First-principles data

diamond cubic Si (space group Fd-3m), substitutional manganese impurity (Mn_Si), charge -1, spin 2, about Cs symmetry, nucleus: Mn with 4 Si at 2.43 to 2.47 Å, part of the defect and with the most spin; r²SCAN on HSE06 geometries (remark: transition-metal guests' couplings missed their lab check; may be spin-contaminated; the orbital term is left out, and may be large); A_iso(⁵⁵Mn) 11.7 MHz; A_aniso(⁵⁵Mn) (A∥ = A_iso + 2A_aniso) -9.87 MHz